compound	space group	system	functional	calculated VBM–CBM gap [eV]	lab value
La1 Lu1 O7 Si2	C2	under +6.75% shear between [100] and [010]	GGA-PBEsol	4.62	-
Ti2GaC MAX phase	P63/mmc	-	r²SCAN	0.00	-
L12 Cu3Au	-	lattice fixed to that of Co3Au	GGA-PBEsol	0.00	unstrained Cu3Au (Pm-3m): band gap 0 eV (a metal, no gap)
Fe1 Ir1	R-3m	-	GGA-PBE	0.00	-
thortveitite (Sc2Si2O7)	C2/m	+3% biaxial strain in the (001) plane	HSE	6.09	-
periclase (MgO)	-	ε_biax = +0.8% in the (001) plane	GW (G0W0 from PBE)	7.07	unstrained MgO (Fm-3m): band gap 7.6 eV
O4 Sb1 Sc1	I4_1/amd	-	HSE	3.80	-
Na4FeO3	Cc	+2% uniaxial strain along [001]	HSE	1.85	-